{"compound": "chalcopyrite cadmium tin diarsenide", "method": "r2SCAN+rVV10", "σ_abs/V for a small spherical nanoparticle in water at λ = 400–700 nm [μm²/μm³]": 9.6, "σ_abs/V for a small spherical nanoparticle in water at λ = 700–1350 nm [μm²/μm³]": 1.7}
{"compound": "monoclinic C5H6O2S3Se", "space_group": "P21/c", "method": "r2SCAN+rVV10 shifted to the HSE06 gap", "n_b(589 nm)": 2.03, "index of refraction at 35° to the a-axis for a wavelength of 589 nm": 2.04, "n(589 nm) at 44° from c": 2.27}
{"compound": "Mg4RhIrSi2", "space_group": "P-6m2", "method": "r2SCAN", "DOS at the Fermi level (SOC included) [per eV per atom]": 0.19, "cohesive energy including spin-orbit coupling [eV/atom]": 4.08}
{"compound": "Zr2Ti3Bi2", "space_group": "C2/m", "method": "r2SCAN", "mean atomic volume [Å3/atom]": 21.8}